DFT results

With r2SCAN+rVV10, we obtain for an Y2MgPo4(101) slab (space group Pnma, #62) a surface energy σ of 0.48 J m⁻².